DFT results

Within DFT (r2SCAN), the (02-21) beta-tellurium(VI) oxide surface is found to have a surface energy of 1.45 J/m².
Within r2SCAN+rVV10, triclinic ordered GeSe0.875S0.125 (space group P-1, triclinic) is found to have a lattice thermal conductivity along a at 300 K by the Boltzmann equation in r2SCAN of 5.72 W/(m K), a lattice thermal conductivity along b at 300 K by the Boltzmann equation in r2SCAN of 5.67 W/(m K), a lattice thermal conductivity along c at 300 K by the Boltzmann equation in r2SCAN of 2.01 W/(m K), a free path beyond which half of the heat is carried at 300 K by the Boltzmann equation in r2SCAN of 35.7 nm, a mean lattice thermal conductivity with one isotope of each element at 300 K by the Boltzmann equation in r2SCAN of 3.86 W/(m K) and a share of the heat-carrying phonons' scattering that is by four-phonon collisions at 300 K by the Boltzmann equation in r2SCAN of 9.0 %.
Within at 0 K, r2SCAN+rVV10, LiCd2AlTe4 (space group Pmn21) is found to have a largest clamped Pockels coefficient r of 4.45 pm/V, a clamped n³r in the best direction of 72.9 pm/V and a largest clamped n³r over the permittivity along the field of 7.91 pm/V.
hexagonal Ag2PbBi (space group P-6m2, hexagonal) was studied in DFT (r2SCAN), where its volume equals 25.6 Å³ per atom.
Within r2SCAN+U, monoclinic Mo2P2O11 (space group Cm, monoclinic) is found to have a density of 3.54 g/cm³ and an energy above competing phases of 32 meV/atom.
The (100) face of orthorhombic Ga (elemental gallium) (space group Pnnm, orthorhombic) was studied in DFT (r2SCAN), where its work function equals 4.17 eV. In experiments on Ga (Cmce), the work function is 4.32 eV (polycrystal, photoelectric effect).
Within Meep, on r2SCAN+U with the gap of HSE06, tetragonal Gd2CuO4 (gadolinium copper oxide) (space group I4/mmm, tetragonal) is found to have a wire-grid extinction ratio at 365 nm of 5.1 dB and a wire-grid transmittance at 365 nm of 87 %.
orthorhombic RhAsSe (space group Pmn2_1, orthorhombic) was studied in hybrid DFT (HSE06), where its calculated band gap equals 0.29 eV.
tetragonal ZnInGaGeAs4 (space group I-4, tetragonal) (start: r²SCAN, carriers: electrons) was studied in G₀W₀@r2SCAN, with spin-orbit coupling where it matters, at 300 K, where its density-of-states mass of the electrons by G0W0 equals 0.05 mₑ.
trigonal Ca3BiTe2 (space group P-3m1, trigonal) was studied in r2SCAN+rVV10, where its net magnetic moment equals 0.00 μB per atom.
Within r2SCAN, of the electrons alone, at long wavelengths, Ca2ScTaO6 (space group P-1) is found to have a birefringence of 0.030 and a refractive index of 2.086.
Within HSE06+D3, MgGe4Te2 (space group R-3m) is found to have a volume of 25.3 Å³ per atom.
the (010) triclinic Zn(OH)2·H2O surface (space group P1, triclinic) was studied in DFT (r2SCAN), where its surface energy equals 0.34 J/m².
La3BiPd4O10 (space group Pm) (gap: G0W0, wavelength: 193, period: 100, width: 30, height: 150) was studied in Meep, on r2SCAN with the gap of G₀W₀@r2SCAN, where its wire-grid extinction ratio at 193 nm equals 38.8 dB and its wire-grid transmittance at 193 nm equals 25 %.
trigonal ScGeSe3 (space group P-31m, trigonal) was studied in hybrid DFT (HSE06), where its calculated least direct gap equals 1.68 eV.
Within r2SCAN+rVV10, orthorhombic ordered Hg0.5Cd0.25Zn0.25S (space group Pmn2_1, orthorhombic) is found to have a bulk modulus of 66 GPa.
Os2Ga5Al (space group Cmm2) was studied in hybrid DFT (HSE06), where its calculated least direct gap equals 1.53 eV.
Within Boltzmann equation in PET-MAD, on a structure that the potential relaxed and DFT didn't, tetragonal YPaO4 (space group I4_1/amd, tetragonal) (temperature: 300) is found to have a share of the lattice thermal conductivity that is tunnelling between modes at 300 K by the Boltzmann equation in a learned potential of 17.68 %, a share of the heat-carrying phonons' scattering that is by four-phonon collisions at 300 K by the Boltzmann equation in a learned potential of 2.6 %, a free path beyond which half of the heat is carried at 300 K by the Boltzmann equation in a learned potential of 5.3 nm, a lattice thermal conductivity along a at 300 K by the Boltzmann equation in a learned potential of 5.66 W/(m K), a lattice thermal conductivity along b at 300 K by the Boltzmann equation in a learned potential of 5.66 W/(m K) and a lattice thermal conductivity along c at 300 K by the Boltzmann equation in a learned potential of 5.48 W/(m K).
Within a thermal average over PBEsol's bands (fitted to HSE06's, with spin-orbit coupling), cubic Th3P4 (trithorium tetraphosphide) (space group I-43d, cubic) (carriers: electrons) is found to have an electrons' conductivity mass on HSE06's bands of 0.316 mₑ.
cubic Ca7LuPd8 (space group Pm-3m, cubic) was studied in DFT (r2SCAN), where its volume equals 21.4 Å³ per atom.
orthorhombic InNbO2F2 (space group Pca2_1, orthorhombic) was studied in r2SCAN+rVV10, where its volume equals 15.4 Å³ per atom.
NiMnF6 (space group R-3) was studied in r2SCAN+U, where its net magnetic moment equals 0.62 μB per atom. Measurements on NiMnF6 (R-3) find a saturation moment per atom of 0.569 μB (LiSbF6 type, 4.2 K, magnetization vs 1/H).
Within DFT (r2SCAN), the (102) monoclinic Hg3Be4Te7 surface (space group C2, monoclinic) is found to have an ionization potential of 5.38 eV.
monoclinic Zr3Ta2O11 (space group C2, monoclinic) was studied in DFT (r2SCAN), where its formation energy equals -3.42 eV per atom.
orthorhombic Ir2InP (space group Pmmn, orthorhombic) was studied in DFT (r2SCAN), where its volume equals 16.6 Å³ per atom.
Within DFT (r2SCAN), hexagonal ordered Hf0.5Ti0.5N (space group P6_3/mmc, hexagonal) is found to have a volume of 10.7 Å³ per atom.
Within hybrid DFT (HSE06), Y2(CN2)3 (space group C2/m) is found to have a lattice thermal conductivity along a at 300 K by the Boltzmann equation in HSE06 of 6.27 W/(m K), a lattice thermal conductivity along b at 300 K by the Boltzmann equation in HSE06 of 7.26 W/(m K), a lattice thermal conductivity along c at 300 K by the Boltzmann equation in HSE06 of 12.31 W/(m K), a free path beyond which half of the heat is carried at 300 K by the Boltzmann equation in HSE06 of 34.0 nm, a mean lattice thermal conductivity with one isotope of each element at 300 K by the Boltzmann equation in HSE06 of 8.67 W/(m K) and a share of the heat-carrying phonons' scattering that is by four-phonon collisions at 300 K by the Boltzmann equation in HSE06 of 10.4 %.
monoclinic TlCu2TaTe4 (space group C2, monoclinic) was studied in r2SCAN+rVV10, where its energy above competing phases equals 34 meV/atom.
tetragonal ordered BeGe0.5Si0.5N2 (space group I-4, tetragonal) was studied in DFT (r2SCAN), where its calculated least direct gap equals 4.16 eV.
Nb2Co3Sn2 (space group R3m) was studied in DFT (r2SCAN), where its net magnetic moment equals 0.43 μB per atom.
Within r2SCAN, with independent particles, trigonal KNiIr2S6 (space group P-31m, trigonal) is found to have a film's extinction coefficient k at 193 nm of 1.18 and a film's refractive index n at 193 nm of 1.88.
The (021) face of orthorhombic ZrSi2 (zirconium disilicide) (space group Cmcm, orthorhombic) was studied in DFT (r2SCAN), where its work function equals 4.82 eV. Experiment gives ZrSi2 (Cmcm) a work function of 3.95 eV.